DFT results

Compound; Case; Method; Remark; Result
0.50 ML O/Mo(110) in the (2×1) phase (3-fold hollow sites); reaction RuO4 → RuO3* + O*, 1.12 nm² cell, gas at 10 Pa; transition-state theory on rev-vdW-DF2//r²SCAN+rVV10; "this method missed its lab check on sticking probabilities; a higher saddle may lie on the way; other bonds change too"; log10 of the rate constant of the reverse reaction in s⁻¹ at 250 °C 11.9
pristine W(110); "reaction Mo(NMe2)4 → C8H23MoN4* + H* (by C-H scission; Mo(NMe2)4 = tetrakis(dimethylamido)molybdenum) at a full inhibitor layer of acetylacetone (enol) (bound by Hacac → C5H7O2* + ½ H2; 2.7 per nm²), less one molecule per cell,, 1.48 nm² cell, gas at 10 Pa"; transition-state theory on optB88-vdW//r²SCAN+rVV10; "not checked against measurements; an unconfirmed saddle; with estimated vibrations"; "log10 of the rate constant of the reverse reaction in s⁻¹ at 250 °C 2.4; log10 of the reaction probability at 250 °C -4.8"